DFT results

1. amorphous InGaZnO4 (cooled at 270 K/ps), In atom (with a share of the trapped electrons; neighbours O at 2.22, 2.32 and 2.34 Å; nearest metal Zn at 2.77 Å; 4.44 Å from the defect) at interstitial H (charge -1; as a hydroxyl; nearest metals Ga at 2.4 Å, In at 2.5 Å, Zn at 2.5 Å, In at 2.8 Å and In at 2.8 Å): r2SCAN (remark: not checked against measurements; a learned potential made the glass; metals trap two of the electrons, and in HSE06 such forms are almost never as stable as charge +1; includes a lasting rearrangement of the glass; without the cell's charged background, about 0.2 eV higher per unit of positive charge; with the core hole its sign may differ) initial-state In 1s binding-energy shift (relative to its element's mean in the defect-free film) 0.33 eV, initial-state In 1s binding-energy shift (relative to the same atom without the defect) 0.04 eV
2. methylated amorphous SiO2 (a model of SiOCH), with 2.8 Si-CH3 and 1.4 OH per nm², tricarbonyl(2,3-dimethylbutadiene)ruthenium adsorbed, 1.45 nm² cell: transition-state theory on rev-vdW-DF2//r2SCAN+rVV10 (remark: not checked against measurements; one patch of a glass that a learned potential made; the slab may have a lower form) log10 of the rate constant of molecular desorption in s⁻¹ (150 °C) 12.9